Simulation summary

When a Ga atom (bonded to 4 O; 3.24 Å from the defect) at an O vacancy holding two H (charge +2; as one H on metal and a hydroxyl; the missing O was bonded to 2 In and 2 Ga; nearest metals Ga at 1.8 Å, In at 2.0 Å, Ga at 2.4 Å, In at 2.6 Å and In at 3.7 Å) in a-InGaZnO$_{4}$ (cooling rate 270 K/ps) is calculated with r²SCAN (remark: not checked against measurements; a learned potential made the glass; without the cell's charged background, about 0.2 eV higher per unit of positive charge; with the core hole its sign may differ), the initial-state Ga 1s binding-energy shift (relative to its element's mean in the defect-free film) is -0.28 eV and the initial-state Ga 1s binding-energy shift (relative to the same atom without the defect) is 0.13 eV.